With GLLB-SC, we obtain for a 2D slab of alpha-molybdenum trioxide in Pnma, no. 62 (1 layer) a theoretical band gap of 3.24 eV. Experimentally, bulk MoO3 (Pnma) has an optical gap of 3.1 eV (commercial sample, approximate, optical absorption edge).
Calculations on ScGaBi2O6 in R3, no. 146 with r2SCANh yield a theoretical band gap of 4.15 eV.
Calculations on ZnGe2SiTe2 in R3m, no. 160 with DFT (LDA) yield a bulk modulus of 44 GPa.
Calculations on the (001) Nb5CN4 surface in I4/m, no. 87 (4.4 Å film) with DFT-r2SCAN (remark: doubtful: it includes the strain energy of another functional's geometry) yield a surface energy of 1.14 J/m².
Calculations on an indium atom occupying a cadmium lattice site in Cd2HgF6 in P-3m1, no. 164 (1 in 8) with DFT-r2SCAN yield a substitution energy of -0.85 eV.
Calculations on In2PN in P-4m2, no. 115 with DFT-PBEsol yield a density of 5.694 g/cm³, a mean distance to the nearest neighbour of 2.294 Å, a mean distance from P to its 4 nearest neighbours of 2.487 Å and a mean distance from N to its 4 nearest neighbours of 2.230 Å.
Calculations on a 2D slab of YTaSe6 in Pm, no. 6 (1 layer) with PBE+D3(BJ) (remark: doubtful) yield a work function of 5.43 eV.
With SCAN, we obtain for WSiC2 in P3m1, no. 156 a density of states within about 0.4 eV of the Fermi level of 0.367 states/eV per atom.
With r2SCAN+rVV10, we obtain for MoReS4 in Pm a volume of 17.9 Å³ per atom.
With PET-OMat-S (machine-learned potential), we obtain for ordered GaSb0.25As0.5P0.25 in P-42m, no. 111 a bulk modulus of 57 GPa.
With PBE+D3(BJ), we obtain for molybdenite (molybdenum disulfide) in P6_3/mmc, no. 194 a lattice constant a of 3.149 Å and a lattice constant c of 12.08 Å. As measured, MoS2 (P63/mmc) has a = 3.16, c = 12.29 Å (hexagonal).
With DFT (LDA), we obtain for MgSn3O4 in Pmm2, no. 25 an electron effective mass of 0.43 electron masses.
Calculations on a selenium atom occupying an arsenic lattice site (site 1 of 2) in ordered GaP0.25As0.75 in Amm2, no. 38 (under -1.5% of biaxial strain in the (001) plane, 1 in 12) with DFT-PBEsol yield a lattice constant a of 3.905 Å, a lattice constant b of 7.806 Å, a lattice constant c of 11.43 Å, a mean distance from the doped site to its 4 nearest neighbours of 2.525 Å and a change in volume per atom of 0.756 %.
With DFT (LDA), we obtain for nickel trialuminide (NiAl3) in C2/m, no. 12 a volume of 13.3 Å³ per atom.
Calculations on β-lithium phosphate with DFT-PBEsol yield an electron effective mass of 0.61 electron masses.
With PBE+D3, we obtain for a 2D slab of tetragonal silver iodide in P4/nmm, no. 129 (1 layer) an ionization energy of 5.61 eV.